First-principles data

1. Nb2VCN2 (space group P-3m1): SevenNet-0 (machine-learned potential) shear modulus (VRH average) 76.21 GPa, Hill-averaged Young's modulus 210.8 GPa, elastic constant C11 413.9 GPa, elastic constant C12 245.7 GPa, elastic constant C13 257.8 GPa, elastic constant C33 359.7 GPa
2. orthorhombic CoRh2CuAl8 (space group Cmmm), -1% biaxial strain in the (100) plane: DFT (PBE) unit-cell parameter a 5.485 Å, b 8.416 Å, lattice parameter c 8.392 Å, ρ_calc 4.665 g/cm^3, nearest-neighbor distance averaged over all atoms 2.486 Å, shortest center-to-vertex distance in the Al coordination polyhedron 2.455 Å
3. tetragonal PbTiO3 (space group P4mm), -1.6% uniaxial strain along [110]: GW (G₀W₀@LDA) calculated smallest direct gap 4.139 eV
4. wolframite InTaO4: DFT (r2SCAN) harmonic average of the effective mass of holes over crystal directions 2.063 m_0